{"formula": "hexagonal PdPtSi", "sg": "P-62m", "xc": "r²SCAN", "energy released upon reaction with solid S [eV/atom]": 0.63}